r2SCAN+rVV10 gives Al2Mg2SSe4 in #164 a calculated E_gap of 2.06 eV.